Calculated properties

the aqueous cleavage of the Si-Si bond of Si(OSiH3)(SiH3)(OH)-SiH3 (a cluster model of silicon with oxygen) by F⁻, 3 further explicit waters, etchant at 1 mol/L, associative path | ωB97M-V/C-PCM//B3LYP-D4 (remark: this method missed its lab check) | ΔGRC relative to isolated reactants (T = 25 °C) 20.4 kJ mol⁻¹ | relative Gibbs energy of TS1 (Si-F formation, 25 °C, separated reactants taken as zero) 44.5 kJ mol⁻¹ | Gibbs free energy of the intermediate (adduct) relative to the separated reactants at 25 °C 19.1 kJ mol⁻¹ | Gibbs free energy of TS2 (Si–Si cleavage and H transfer) relative to the separated reactants at 25 °C 32.8 kJ mol⁻¹ | Gibbs free energy change from the separated reactants to the product complex at 25 °C -88.3 kJ mol⁻¹
oxidation of the Si-Si bond in the silicon cluster model SiH2(SiH3)-SiH3 by aqueous H2O2/HF, one-step oxidation mechanism, with 3 additional explicit waters, etchant as a preformed complex at 1 M | PBE0-D3(BJ)/SMD//B3LYP-D4 (remark: this method missed its lab check) | ΔGRC relative to isolated reactants (T = 25 °C) 26.5 kJ mol⁻¹ | Gibbs energy of the transition state relative to the separated reactants (2 Si-O bonds form, Si-Si breaks, O-O breaks and 2 H transfers, 25 °C) 114.5 kJ/mol | Gibbs free energy change from the separated reactants to the product complex at 25 °C -446.1 kJ mol⁻¹
reaction of SiH2(NH2)-NHSiH3 (H-rich nitride or polysilazane model cluster) with OH⁻ in water to break the Si–N bond, 3 extra explicit H2O, [etchant] = 1 M, associative pathway | ωB97M-V/C-PCM//B3LYP-D4 (remark: this method missed its lab check) | ΔGRC relative to isolated reactants (T = 25 °C) 36.4 kJ mol⁻¹ | G(TS1) − G(separated reactants) for Si–O bond formation with H transfer at 25 °C 47.1 kJ mol⁻¹ | Gibbs free energy of the intermediate (adduct) relative to the separated reactants at 25 °C 9.4 kJ mol⁻¹ | ΔG(separated reactants → TS2) for Si–N bond cleavage with 2 transfers of H at 25 °C 46.3 kJ mol⁻¹ | Gibbs free energy change from the separated reactants to the product complex at 25 °C -24.7 kJ mol⁻¹
the aqueous cleavage of the Si-Si bond of Si(AsH2)(SiH3)(OH)-SiH3 (a cluster model of silicon with arsenic) by HF2⁻, 3 further explicit waters, etchant at 1 mol/L, associative path | PBE0-D3(BJ)/SMD//B3LYP-D4 (remark: this method missed its lab check) | ΔGRC relative to isolated reactants (T = 25 °C) 17.8 kJ mol⁻¹ | relative Gibbs energy of TS1 (Si-F formation, 25 °C, separated reactants taken as zero) 57.0 kJ mol⁻¹ | relative Gibbs energy of intermediate 1 (adduct, 25 °C, separated reactants = 0) 35.4 kJ mol⁻¹ | ΔG‡ of TS2 (Si–Si scission, 25 °C) measured from the separated reactants 76.9 kJ mol⁻¹ | Gibbs free energy of the second intermediate (bond cleaved, new group on the central atom) relative to the separated reactants at 25 °C 64.8 kJ mol⁻¹ | Gibbs free energy change from the separated reactants to the product complex at 25 °C -62.8 kJ mol⁻¹
the aqueous cleavage of the Al-O bond of [Al(OH)3-OSi(OH)3]⁻ (a cluster model of a silicate of Al) by acid hydrolysis with H3O⁺, 3 further explicit waters, etchant at 1 mol/L, hydrolysis | PBE0-D3(BJ)/SMD//B3LYP-D4 (remark: this method missed its lab check; includes the metal's uptake of water; the metal may hold too few waters; forms with a further bridge, which can be much lower, were left out) | ΔGRC relative to isolated reactants (T = 25 °C) -28.7 kJ mol⁻¹ | G(TS) − ΣG(isolated reactants) for Al–O bond cleavage at 25 °C 18.3 kJ mol⁻¹ | Gibbs free energy change from the separated reactants to the product complex at 25 °C -6.2 kJ mol⁻¹
breaking of the Ti-O bond by H3PO4(aq) in titanium silicate modeled as the cluster Ti(OH)3-OSi(OH)3, 3 extra explicit H2O, [etchant] = 1 M, incoming ligand coordinates to the metal first | r²SCAN-D4/SMD//B3LYP-D4 (remark: this method missed its lab check; includes the metal's uptake of water; the metal may hold too few waters; forms with a further bridge, which can be much lower, were left out) | ΔGRC relative to isolated reactants (T = 25 °C) -14.2 kJ mol⁻¹ | relative Gibbs energy of TS1 (Ti-O formation, 25 °C, separated reactants taken as zero) -10.6 kJ mol⁻¹ | free-energy difference at 25 °C (first intermediate, with the bond intact and a non-water entering group attached to the metal, minus separated reactants) -32.7 kJ mol⁻¹ | TS2 free energy referenced to the free reactants (H-transfer step, T = 25 °C) -0.2 kJ mol⁻¹ | Gibbs energy of the 2nd intermediate with respect to the infinitely separated reactants at 25 °C (bond retained, new group other than water coordinated to the metal) -5.9 kJ mol⁻¹ | free energy at 25 °C of the third activated complex (cleavage of the Ti-O bond) with the separated reactants taken as zero 1.7 kJ mol⁻¹
Si-O bond breaking by OH⁻(aq) in a cluster model of hydrogen silsesquioxane (SiH(OH)2-OSiH3), 3 extra explicit H2O, [etchant] = 1 M, associative pathway | r²SCAN-D4/SMD//B3LYP-D4 (remark: this method missed its lab check) | ΔGRC relative to isolated reactants (T = 25 °C) -21.5 kJ mol⁻¹ | relative Gibbs energy of TS1 (Si-O formation, 25 °C, separated reactants taken as zero) 30.1 kJ mol⁻¹ | Gibbs free energy of the intermediate (adduct) relative to the separated reactants at 25 °C 4.9 kJ mol⁻¹ | free energy of the second transition state (Si–O bond breaking) relative to the isolated reactants at 25 °C 14.1 kJ mol⁻¹ | Gibbs free energy change from the separated reactants to the product complex at 25 °C -23.6 kJ mol⁻¹
reaction of the OH⁻ anion with Si(OH)3–OSi(OH)3 (model compound for SiO2) that cleaves the Si–O linkage in water, 1 further explicit water, etchant at 1 mol/L, associative path | PBE0-D3(BJ)/SMD//B3LYP-D4 (remark: this method missed its lab check; with so few waters the separated reactants lie too high, so the etchant seems too reactive) | ΔGRC relative to isolated reactants (T = 25 °C) -57.9 kJ mol⁻¹ | relative Gibbs energy of TS1 (Si-O formation, 25 °C, separated reactants taken as zero) 0.6 kJ mol⁻¹ | Gibbs free energy of the intermediate (adduct) relative to the separated reactants at 25 °C -29.9 kJ mol⁻¹ | free energy of the second transition state (Si–O bond breaking) relative to the isolated reactants at 25 °C -9.3 kJ mol⁻¹ | Gibbs free energy change from the separated reactants to the product complex at 25 °C -44.6 kJ mol⁻¹
Ga silicate Ga-O scission by HF with H3O⁺ (aqueous, cluster model Ga(OH)2(H2O)-OSi(OH)3), pathway with the new ligand coordinating to the metal first, 3 additional explicit waters, preformed etchant complex at 1 mol/L | ωB97M-V/SMD//B3LYP-D4 (remark: this method missed its lab check; includes the metal's uptake of water; the metal may hold too few waters; forms with a further bridge, which can be much lower, were left out) | ΔGRC relative to isolated reactants (T = 25 °C) -25.2 kJ mol⁻¹ | G(TS1) − G(separated reactants) for Ga–F bond formation with H transfer at 25 °C -9.6 kJ mol⁻¹ | free-energy difference at 25 °C (first intermediate, with the bond intact and a non-water entering group attached to the metal, minus separated reactants) -61.0 kJ mol⁻¹ | TS2 free energy referenced to the free reactants (H-transfer step, T = 25 °C) -21.3 kJ mol⁻¹ | Gibbs energy of the 2nd intermediate with respect to the infinitely separated reactants at 25 °C (bond retained, new group other than water coordinated to the metal) -31.5 kJ mol⁻¹ | free energy at 25 °C of the third activated complex (cleavage of the Ga-O bond) with the separated reactants taken as zero -22.4 kJ mol⁻¹
the aqueous cleavage of the Ge-O bond of GeH2(GeH3)-OH (a cluster model of germanium) by F⁻, 3 further explicit waters, etchant at 1 mol/L, associative path | PBE0-D3(BJ)/SMD//B3LYP-D4 (remark: this method missed its lab check) | ΔGRC relative to isolated reactants (T = 25 °C) 26.3 kJ mol⁻¹ | Gibbs free energy of the intermediate (adduct) relative to the separated reactants at 25 °C 50.7 kJ mol⁻¹ | Gibbs free energy change from the separated reactants to the product complex at 25 °C 38.4 kJ mol⁻¹
neutral aqueous hydrolysis of SiCl(OH)2-Cl at the Si–Cl bond, in neat water with 3 additional explicit waters, associative route | ωB97M-V/C-PCM//B3LYP-D4 (remark: this method missed its lab check) | ΔGRC relative to isolated reactants (T = 25 °C) 5.2 kJ mol⁻¹ | relative Gibbs energy of TS1 (Si-O formation, 25 °C, separated reactants taken as zero) 35.3 kJ mol⁻¹ | Gibbs free energy of the intermediate (adduct) relative to the separated reactants at 25 °C 17.3 kJ mol⁻¹ | Gibbs free energy change from the separated reactants to the product complex at 25 °C -26.2 kJ mol⁻¹
cleavage of the Si–O bond by aqueous F⁻ in the Si(OH)F2-OSiH3 cluster model of SiO2, 6 extra explicit H2O, [etchant] = 1 M, associative pathway | ωB97M-V/SMD//B3LYP-D4 (remark: this method missed its lab check) | ΔGRC relative to isolated reactants (T = 25 °C) 6.6 kJ mol⁻¹ | relative Gibbs energy of intermediate 1 (adduct, 25 °C, separated reactants = 0) -18.2 kJ mol⁻¹ | ΔG of TS2 vs. separated reactants (Si–O formation, 25 °C) 6.3 kJ mol⁻¹ | relative free energy at 25 °C of the adduct formed as the second intermediate, with the sum of the isolated reactants set to zero -4.7 kJ mol⁻¹ | Gibbs free energy of the third intermediate (adduct) relative to the separated reactants at 25 °C 33.4 kJ mol⁻¹ | ΔG_IM4 relative to the sum of the isolated reactants (adduct, T = 25 °C) 14.4 kJ mol⁻¹
reaction of HCl with Si(OH)3–OSi(OH)3 (model compound for SiO2) that cleaves the Si–O linkage in aqueous solution, 3 more waters included explicitly, 1 mol dm⁻³ etchant with its components already associated, proceeds associatively | r²SCAN-D4/SMD//B3LYP-D4 (remark: this method missed its lab check) | ΔGRC relative to isolated reactants (T = 25 °C) -7.3 kJ mol⁻¹ | Gibbs free energy of the first transition state (Si-Cl bond formation and 2 H transfers) relative to the separated reactants at 25 °C 65.2 kJ mol⁻¹ | Gibbs free energy of the intermediate (adduct) relative to the separated reactants at 25 °C 67.1 kJ mol⁻¹ | free energy of the second transition state (Si–O bond breaking) relative to the isolated reactants at 25 °C 85.4 kJ mol⁻¹ | Gibbs free energy change from the separated reactants to the product complex at 25 °C 51.6 kJ mol⁻¹
cleavage of the Si–O bond by the oxygen atom of NH2OH in a Si(OH)F2-OSiH3 cluster representing SiO2 in water, 3 extra explicit H2O, [etchant] = 1 M, associative pathway | PBE0-D3(BJ)/SMD//B3LYP-D4 (remark: this method missed its lab check) | ΔGRC relative to isolated reactants (T = 25 °C) 2.1 kJ mol⁻¹ | relative Gibbs energy of TS1 (Si-O formation, 25 °C, separated reactants taken as zero) 24.4 kJ mol⁻¹ | relative Gibbs energy of intermediate 1 (adduct, 25 °C, separated reactants = 0) 0.2 kJ mol⁻¹ | ΔG of TS2 vs. separated reactants (Si–O formation, 25 °C) 44.5 kJ mol⁻¹ | relative free energy at 25 °C of the adduct formed as the second intermediate, with the sum of the isolated reactants set to zero 34.1 kJ mol⁻¹ | G(TS3, 3 H transfers) − ΣG(isolated reactants) at 25 °C 59.8 kJ mol⁻¹
Si–H bond breaking by F⁻ attack on SiH(GeH3)2-H in water (cluster model for SiGe), 3 extra explicit H2O, [etchant] = 1 M, associative pathway | PBE0-D3(BJ)/SMD//B3LYP-D4 (remark: this method missed its lab check) | ΔGRC relative to isolated reactants (T = 25 °C) 33.8 kJ mol⁻¹ | relative Gibbs energy of TS1 (Si-F formation, 25 °C, separated reactants taken as zero) 58.4 kJ mol⁻¹ | Gibbs free energy of the intermediate (adduct) relative to the separated reactants at 25 °C 51.6 kJ mol⁻¹ | free energy of the Si–H cleavage/H-transfer transition state TS2 at 25 °C relative to the reactants at infinite separation 114.5 kJ mol⁻¹ | Gibbs free energy change from the separated reactants to the product complex at 25 °C -4.2 kJ mol⁻¹
HF attack on cluster-modeled low-k organosilicate (Si(CH3)2(OH)-OH) in water with Si-O bond rupture, 3 extra explicit H2O, [etchant] = 1 M, associative pathway | r²SCAN-D4/SMD//B3LYP-D4 (remark: this method missed its lab check) | ΔGRC relative to isolated reactants (T = 25 °C) 14.3 kJ mol⁻¹ | Gibbs free energy of the first transition state (Si-F bond formation and 3 H transfers) relative to the separated reactants at 25 °C 77.3 kJ mol⁻¹ | Gibbs free energy of the intermediate (adduct) relative to the separated reactants at 25 °C 75.9 kJ mol⁻¹ | Gibbs free energy change from the separated reactants to the product complex at 25 °C -7.0 kJ mol⁻¹
Ti-N bond breaking by aqueous HCl etchant on surface-oxidized Ti nitride (surface cluster model Ti(OH)3-NHTi(OH)3), pathway with the new ligand coordinating to the metal first, 3 additional explicit waters, preformed etchant complex at 1 mol/L | LC-ωPBE-D3(BJ)/SMD//B3LYP-D4 (remark: this method missed its lab check; includes the metal's uptake of water; the metal may hold too few waters; forms with a further bridge, which can be much lower, were left out) | ΔGRC relative to isolated reactants (T = 25 °C) -42.1 kJ mol⁻¹ | ΔG(separated reactants → intermediate) at 25 °C, with the bond still intact and a new ligand other than water on the metal -49.9 kJ mol⁻¹ | free energy of the second transition state (Ti–N bond breaking) relative to the isolated reactants at 25 °C -17.3 kJ mol⁻¹ | Gibbs free energy change from the separated reactants to the product complex at 25 °C -95.3 kJ mol⁻¹
hydrolytic Si–N scission by liquid H2O in a Si(OH)3-NH2 cluster representing silicon nitride, in neat water with 2 additional explicit waters, associative route | DLPNO-CCSD(T)/CBS//B3LYP-D4 plus ωB97M-V/SMD solvation (remark: this method missed its lab check) | ΔGRC relative to isolated reactants (T = 25 °C) 12.0 kJ mol⁻¹ | Gibbs free energy of the first transition state (Si-O bond formation and 2 H transfers) relative to the separated reactants at 25 °C 68.1 kJ mol⁻¹ | Gibbs free energy of the intermediate (adduct) relative to the separated reactants at 25 °C -5.0 kJ mol⁻¹ | free energy of the second transition state (Si–N bond breaking) relative to the isolated reactants at 25 °C 7.8 kJ mol⁻¹ | Gibbs free energy change from the separated reactants to the product complex at 25 °C -32.7 kJ mol⁻¹
cleavage of the Si–O bond by aqueous F⁻ in the Si(OSiH3)F2-OSiH3 cluster model of SiO2, 3 extra explicit H2O, [etchant] = 1 M, associative pathway | ωB97M-V/C-PCM//B3LYP-D4 (remark: this method missed its lab check) | ΔGRC relative to isolated reactants (T = 25 °C) 24.3 kJ mol⁻¹ | relative Gibbs energy of intermediate 1 (adduct, 25 °C, separated reactants = 0) -12.1 kJ mol⁻¹ | ΔG of TS2 vs. separated reactants (Si–O formation, 25 °C) 8.6 kJ mol⁻¹ | relative free energy at 25 °C of the adduct formed as the second intermediate, with the sum of the isolated reactants set to zero 3.3 kJ mol⁻¹ | G(TS3, 3 H transfers) − ΣG(isolated reactants) at 25 °C 49.1 kJ mol⁻¹ | Gibbs free energy of the third intermediate (adduct) relative to the separated reactants at 25 °C 23.9 kJ mol⁻¹
Si–O bond scission by HF2⁻(aq) in the As-doped oxide cluster model SiF3-OAs(OH)2, 3 extra explicit H2O, [etchant] = 1 M, associative pathway | PBE0-D3(BJ)/SMD//B3LYP-D4 (remark: this method missed its lab check) | ΔGRC relative to isolated reactants (T = 25 °C) 16.7 kJ mol⁻¹ | G(TS1) − G(separated reactants) for Si–O bond formation with H transfer at 25 °C 21.8 kJ mol⁻¹ | relative Gibbs energy of intermediate 1 (adduct, 25 °C, separated reactants = 0) 6.2 kJ mol⁻¹ | ΔG_TS2 (Si-F bond forming + H transfer, T = 25 °C, relative to the free reactants) 34.5 kJ mol⁻¹ | relative free energy at 25 °C of the adduct formed as the second intermediate, with the sum of the isolated reactants set to zero -9.8 kJ mol⁻¹ | free energy at 25 °C of the third activated complex (cleavage of the Si-O bond) with the separated reactants taken as zero 7.4 kJ mol⁻¹
the aqueous oxidation of the Ge-Ge bond of GeH2(GeH3)-GeH3 (a cluster model of germanium) by ClO⁻, 3 further explicit waters, etchant at 1 mol/L, one-step oxidation | r²SCAN-D4/SMD//B3LYP-D4 (remark: this method missed its lab check) | ΔGRC relative to isolated reactants (T = 25 °C) 28.6 kJ mol⁻¹ | Gibbs energy of the transition state relative to the separated reactants (2 Ge-O bonds form, Ge-Ge breaks and O-Cl breaks, 25 °C) 83.7 kJ/mol | Gibbs free energy change from the separated reactants to the product complex at 25 °C -296.4 kJ mol⁻¹
the aqueous cleavage of the Ge-Si bond of GeHF2-SiH3 (a cluster model of SiGe) by OH⁻, 3 further explicit waters, etchant at 1 mol/L, associative path | PBE0-D3(BJ)/SMD//B3LYP-D4 (remark: this method missed its lab check) | ΔGRC relative to isolated reactants (T = 25 °C) 34.3 kJ mol⁻¹ | relative Gibbs energy of intermediate 1 (adduct, 25 °C, separated reactants = 0) -42.0 kJ mol⁻¹ | Gibbs free energy of the second intermediate (bond cleaved, new group on the central atom) relative to the separated reactants at 25 °C 79.0 kJ mol⁻¹ | Gibbs free energy change from the separated reactants to the product complex at 25 °C -61.6 kJ mol⁻¹
the aqueous cleavage of the Si-N bond of Si(NHSiH3)2(OH)-NHSiH3 (a cluster model of silicon nitride) by NH3, 3 further explicit waters, etchant at 1 mol/L, associative path | r²SCAN-D4/SMD//B3LYP-D4 (remark: this method missed its lab check) | ΔGRC relative to isolated reactants (T = 25 °C) 12.5 kJ mol⁻¹ | relative Gibbs energy of TS1 (Si-N formation, 25 °C, separated reactants taken as zero) 87.5 kJ mol⁻¹ | Gibbs free energy of the intermediate (adduct) relative to the separated reactants at 25 °C 76.5 kJ mol⁻¹ | Gibbs free energy change from the separated reactants to the product complex at 25 °C 22.7 kJ mol⁻¹
splitting of Si(CH3)(OH)2–OH (a cluster mimicking low-k organosilica) at the Si–O bond by F⁻ in water, 3 extra explicit H2O, [etchant] = 1 M, associative pathway | ωB97M-V/SMD//B3LYP-D4 (remark: this method missed its lab check) | ΔGRC relative to isolated reactants (T = 25 °C) 5.8 kJ mol⁻¹ | relative Gibbs energy of TS1 (Si-F formation, 25 °C, separated reactants taken as zero) 56.3 kJ mol⁻¹ | Gibbs free energy of the intermediate (adduct) relative to the separated reactants at 25 °C 42.7 kJ mol⁻¹ | G(TS2) − G(separated reactants) for Si–O bond breaking with H transfer at 25 °C 84.0 kJ mol⁻¹ | Gibbs free energy change from the separated reactants to the product complex at 25 °C 31.8 kJ mol⁻¹